Computed values

interstitial vanadium inside the layer in free-standing monolayer 2H-WS2 | r2SCAN+rVV10+SOC (remark: the same atoms are lower as another defect; such values missed their lab check) | charge-state transition level (+/0) referenced to the VBM: -0.02 eV | charge-state transition level (+/0) under the CBM: 1.74 eV | vacuum-referenced (+1/0) charge transition level: -5.75 eV | charge-state transition level (0/-) referenced to the VBM: 0.95 eV | charge-state transition level (0/-) under the CBM: 0.76 eV | vacuum-referenced (0/-1) charge transition level: -4.77 eV
Se-site S in free-standing GaSe single layer | r2SCAN+rVV10+SOC (remark: such values missed their lab check) | charge-state transition level (0/2-) referenced to the VBM: 3.13 eV | charge-state transition level (0/2-) under the CBM: -0.56 eV | vacuum-referenced (0/-2) charge transition level: -2.92 eV
β-Si3N4 (P63/m), Na on Si's site | HSE06 (remark: the host's gap may be too narrow) | charge-state transition level (0/-) referenced to the VBM: 0.99 eV | charge-state transition level (0/-) under the CBM: 4.77 eV | charge-state transition level (-/2-) referenced to the VBM: 1.71 eV | charge-state transition level (-/2-) under the CBM: 4.06 eV | charge-state transition level (2-/3-) referenced to the VBM: 2.30 eV | charge-state transition level (2-/3-) under the CBM: 3.46 eV
4H-SiC (No. 186), Co_i, net spin 1 μB at charge 0 and 0 μB at charge -1 | HISS (remark: one charge is never the lowest (negative U); this method missed its lab check) | charge-state transition level (0/-) referenced to the VBM: 2.57 eV | charge-state transition level (0/-) under the CBM: 1.11 eV
an adatom of Mo on free-standing monolayer 2H-MoS2 | r2SCAN+rVV10 (remark: the same atoms are lower as another defect; such values missed their lab check) | charge-state transition level (+/0) referenced to the VBM: 1.12 eV | charge-state transition level (+/0) under the CBM: 0.65 eV | vacuum-referenced (+1/0) charge transition level: -5.04 eV | charge-state transition level (0/-) referenced to the VBM: 1.90 eV | charge-state transition level (0/-) under the CBM: -0.13 eV | vacuum-referenced (0/-1) charge transition level: -4.26 eV
Se-site substitutional O2 in a single layer of InSe in vacuum | r2SCAN+rVV10+SOC (remark: such values missed their lab check) | charge-state transition level (0/2-) referenced to the VBM: 2.25 eV | charge-state transition level (0/2-) under the CBM: -0.20 eV | vacuum-referenced (0/-2) charge transition level: -3.99 eV
wurtzite AlN (P63mc), Cd on Al's site, in its lowest form at each charge | r2SCAN (remark: not checked against measurements) | charge-state transition level (+/0) referenced to the VBM: 0.05 eV | pressure coefficient of ε(+1/0) − EV: -2 meV/GPa | d(EC − ET)/dp, +1/0 level: 44 meV/GPa
vacancy of N in free-standing monolayer ZrNCl (β) | dielectric-dependent range-separated hybrid r2SCAN (remark: such values missed their lab check) | charge-state transition level (2+/+) referenced to the VBM: 1.30 eV | charge-state transition level (2+/+) under the CBM: 2.58 eV | vacuum-referenced (+2/+1) charge transition level: -6.67 eV
h-BN (No. 194), Mn_B | DD-RSH-CAM (remark: less sure for a partly filled d or f shell; this method missed its lab check) | charge-state transition level (+/0) referenced to the VBM: 1.90 eV | charge-state transition level (+/0) under the CBM: 4.83 eV | charge-state transition level (0/-) referenced to the VBM: 3.53 eV | charge-state transition level (0/-) under the CBM: 3.20 eV
monoclinic HfO2, Co_Hf, net spin 3 μB at charge +2 and 2 μB at charge +1, in a metastable form at charge +1 | DD-r2SCAN (remark: the same atoms are lower as another defect; the spin is unsure; the host itself traps this carrier about as well) | charge-state transition level (2+/+) referenced to the VBM: 0.90 eV | charge-state transition level (2+/+) under the CBM: 5.68 eV
MgO (Fm-3m), S on O's site, net spin 0 μB at charge +4 and 1 μB at charge +3 | r2SCAN (remark: one charge is never the lowest (negative U); the spin is unsure; an unsure charge correction; one charge would lose its carrier to a band; this method missed its lab check) | charge-state transition level (4+/3+) referenced to the VBM: -0.26 eV | charge-state transition level (4+/3+) under the CBM: 5.95 eV
free-standing monolayer 2H-MoSe2 with Mo replacing Se next to a vacancy of Se in the opposite Se plane | r2SCAN+rVV10 (remark: such values missed their lab check) | charge-state transition level (+/0) referenced to the VBM: 0.22 eV | charge-state transition level (+/0) under the CBM: 1.35 eV | vacuum-referenced (+1/0) charge transition level: -5.36 eV | charge-state transition level (0/-) referenced to the VBM: 1.36 eV | charge-state transition level (0/-) under the CBM: 0.21 eV | vacuum-referenced (0/-1) charge transition level: -4.22 eV
α-quartz SiO2 (P3221), P on O's site, net spin 1 μB at charge +4 and 0 μB at charge +3, in a metastable form at charge +3 | DD-r2SCAN (remark: it has rearranged away from the named sites; one charge is never the lowest (negative U); a lower electronic state was found; an unsure charge correction) | charge-state transition level (4+/3+) referenced to the VBM: 5.05 eV | charge-state transition level (4+/3+) under the CBM: 5.53 eV
HfZrO4 (P21), Sb on Zr's site, an ordered alloy | r2SCAN with HSE06 band edges (remark: the host's gap may be too narrow; this method missed its lab check) | charge-state transition level (+/-) referenced to the VBM: 3.16 eV | charge-state transition level (+/-) under the CBM: 2.55 eV
monoclinic ordered In0.125Al0.875N (No. 8), La_Al, an ordered alloy, on the 2a site with 4 N neighbours at a mean 1.91 Å | r2SCAN with HSE06 band edges (remark: less sure for a partly filled d or f shell; the host's gap may be too narrow) | charge-state transition level (+/0) referenced to the VBM: 0.66 eV | charge-state transition level (+/0) under the CBM: 3.87 eV
tetragonal ordered Ge0.25Si0.75 (No. 115), N_Ge, an ordered alloy | HSE06 (remark: this method missed its lab check) | charge-state transition level (+/0) referenced to the VBM: 0.30 eV | charge-state transition level (+/0) under the CBM: 0.62 eV | charge-state transition level (0/-) referenced to the VBM: 0.78 eV | charge-state transition level (0/-) under the CBM: 0.14 eV